DFT results

LuZn3 in Pnma was studied in r2SCAN, where its interband contribution to ε_2 at 0.5 eV equals 66, its interband contribution to ε_2 at 0.75 eV equals 40, its interband contribution to ε_2 at 1 eV equals 40, its interband contribution to ε_2 at 1.25 eV equals 33, its interband contribution to ε_2 at 1.5 eV equals 30 and its interband contribution to ε_2 at 2 eV equals 20.